We ran rev-vdW-DF2 on the band of the O-H stretch of OH bonded to Hf (the highest in wavenumber of 3 such; one mode per cell) at the reacting site before the step Hf-O-H* + AlMe3 → Hf-O-AlMe2* + CH4 (earlier: HfCl4 binds at O-H and loses Cl as HCl, then H2O replaces the grafted group's Cl with OH, releasing HCl (three times)) on (101)-oriented alpha-cristobalite SiO2 with 4.9 Q3 Si-OH surface sites per nm² (1.6 nm² cell) and found that its avg. bond length (stretching bonds) is 0.964 Å.